{"formula": "B2 ZnZr", "xc": "r2SCAN", "shear modulus [GPa]": 53, "modulus of elasticity [GPa]": 137}
{"formula": "V₆Fe₅MgO₂₄", "sg": "P1", "xc": "r2SCAN+U", "shear modulus [GPa]": 39, "modulus of elasticity [GPa]": 102}
{"formula": "Mn₃CdTe₄", "sg": "P-43m", "xc": "r2SCAN+rVV10", "shear modulus [GPa]": 12, "modulus of elasticity [GPa]": 33}
{"formula": "half-Heusler titanium cobalt antimonide", "sg": "F-43m", "experimental value": "Young's modulus 196 GPa (half-Heusler, polycrystal, PEM)", "xc": "PBEsol", "shear modulus [GPa]": 82, "modulus of elasticity [GPa]": 210}
{"formula": "InAs₃O₆", "sg": "P-1", "xc": "r2SCAN", "shear modulus [GPa]": 9, "modulus of elasticity [GPa]": 22}
{"formula": "CdK₄As₂", "sg": "R-3m", "xc": "r2SCAN+rVV10", "shear modulus [GPa]": 8, "modulus of elasticity [GPa]": 21}
{"formula": "Nb9Cu6Pb6O", "sg": "Immm", "xc": "r2SCAN+U", "shear modulus [GPa]": 21, "modulus of elasticity [GPa]": 58}
{"formula": "Ca6SnO8", "sg": "Fm-3m", "xc": "r2SCAN", "shear modulus [GPa]": 71, "modulus of elasticity [GPa]": 174}
{"formula": "RbK2GaO(O2)2", "sg": "Cmc21", "xc": "r2SCAN", "shear modulus [GPa]": 21, "modulus of elasticity [GPa]": 55}
{"formula": "Gd8AgGa7O24", "sg": "P21/c", "xc": "r2SCAN", "shear modulus [GPa]": 78, "modulus of elasticity [GPa]": 205}
{"formula": "copper metavanadate", "sg": "Pbam", "xc": "r2SCAN+U+rVV10", "shear modulus [GPa]": 27, "modulus of elasticity [GPa]": 68}
{"formula": "Cd₃Ni₂Si", "sg": "Fd-3m", "xc": "r2SCAN", "shear modulus [GPa]": 57, "modulus of elasticity [GPa]": 148}
{"formula": "Al₈IrNi₈Si₂", "sg": "R-3m", "xc": "r2SCAN", "shear modulus [GPa]": 83, "modulus of elasticity [GPa]": 215}
{"formula": "Ga₃InZr₁₀C₆Sb", "sg": "P3m1", "xc": "PBEsol", "shear modulus [GPa]": 87, "modulus of elasticity [GPa]": 216}
{"formula": "orthorhombic Bi2Se3", "sg": "Pnma", "experimental value": "Bi2Se3 (R-3m): Young's modulus 110.2 GPa (Se-deficient, Bi-rich, c-axis-oriented film on InP(111), nanoindentation)", "xc": "r2SCAN+rVV10", "shear modulus [GPa]": 14, "modulus of elasticity [GPa]": 37}
{"formula": "Au₄Ca₂K", "sg": "I4/mmm", "xc": "r2SCAN", "shear modulus [GPa]": 17, "modulus of elasticity [GPa]": 44}